DFT results

Calculations on an Al-for-Ga substitution (site 6 of 6) in monoclinic As3Ga6NP2 (space group Pm) (substitution level 1/12) with r2SCAN meta-GGA yield an a of 6.630 Å, a length of lattice vector b of 3.832 Å, a c-axis length of 9.343 Å, an average distance from the dopant site to its 4 nearest neighbors of 2.369 Å and a relative change in mean atomic volume of 0.124 %.

With v2-sregTM, we obtain for Se substituting for P (3-fold site) in RhNiP (space group P31m) (1 in 9) a mean density of states in a window of roughly ±0.4 eV centred on E_F of 0.422 states/eV per atom.

With r2SCAN+D3(BJ)-ATM, we obtain for the (11-20) surface of HgAlSCl (space group P3m1) (3.6 Å film) an E_surf of 0.25 J/m^2.

With MACE-MPA-0 (machine-learned potential), we obtain for a neutral vanadium vacancy defect (next to 8 V) in D03 AlV3 (supercell of 32 atoms, under vanadium-rich conditions) a defect formation enthalpy ΔH_f of 1.88 eV.

With r2SCAN meta-GGA, we obtain for tetragonal CaPbSTe (space group P4/mmm) a bulk modulus B of 47 GPa.

With BEEF-vdW, we obtain for Hf2Nb3TiC6 (space group C2/m) a mean density of states in a window of roughly ±0.4 eV centred on E_F of 0.315 states/eV per atom.

With SOGGA11, we obtain for a neutral native N interstitial in hexagonal HfN4Nb2W (space group P-6m2) (32-atom supercell) a mean density of states in a window of roughly ±0.4 eV centred on E_F of 0.316 states/eV per atom.

Calculations on rhombohedral Al2Se6Zn3 (space group R3) with MACE-MPA-0 (machine-learned potential) yield a Voigt–Reuss–Hill shear modulus of 24.15 GPa, an isotropic Young's modulus in the Voigt–Reuss–Hill (VRH) scheme of 61.64 GPa, a second-order elastic constant C11 of 76.53 GPa, a second-order elastic constant C12 of 33.04 GPa, a second-order elastic constant C13 of 24.31 GPa and a second-order elastic constant C33 of 97.09 GPa.

With r2SCAN+D3(BJ)-ATM, we obtain for tetragonal Hf4MgN5 (1 0 0) (space group I4/m) (10.6-Å-thick slab) a work function φ of 2.46 eV.

With r2SCAN meta-GGA, we obtain for cubic RhSc2Zn (1 1 0) (space group Fm-3m) (4.6-Å-thick slab) an E_surf of 1.31 J/m^2.

With r2SCAN meta-GGA, we obtain for a free-standing 2D crystal of monoclinic AgGaP2S6 (space group C2) (1L) an electron affinity (EA) of 4.26 eV.

With HSE06 hybrid DFT, we obtain for orthorhombic As3In4P (space group P2221) a calculated largest gap near E_F of 0.611 eV and a calculated gap between the highest occupied and lowest unoccupied levels of 0.611 eV.